compound	space group	system	functional	remark	result
adsorbate-free W (110) facet	-	P atom (in C4H10O2P; bonded to 2 O and C, and to W of the surface) of reacted BuPO3H2 (split into C4H10O2P (on W) and OH (on W)), coverage 0.67 per nm²	r2SCAN on r2SCAN+rVV10 geometries	other products may be lower	ground-state Bader charge of P 1.91 e; Bader charge on core-ionised P, counting the hole's positive charge 1.19 e; extra electrons in the adsorbate's Bader volumes with the core hole relative to the ground state (overestimate of charge transfer) 0.84
2H-MoS2	P63/mmc, hexagonal	Re–P defect pair (Re_{Mo}–P_{S}), 2H polytype, at the measured lattice, charge 0, atom: P with 1 Re at 2.42 Å, 2 Mo at 2.44 Å and 2 S at 3.13 Å, part of the defect	DFT-r2SCAN	-	ground-state Bader charge of P -0.30 e
cubic GaP	-	vacancy–Si defect pair (Vac_{Ga}–Si_{Ga}), charge -2, atom: P with 3 Ga at 2.31 to 2.32 Å, 2.1 Å from the defect	DFT-r2SCAN	-	ground-state Bader charge of P -0.68 e; shift in the QTAIM atomic charge of P from its value in the defect-free crystal 0.12 e
zinc-blende InP	F-43m	P on In's site next to P on In's site, charge -2, atom: P with 3 P at 2.16 to 2.23 Å, part of the defect	DFT-r2SCAN	-	ground-state Bader charge of P -0.08 e; shift in the QTAIM atomic charge of P from its value in the defect-free crystal 0.74 e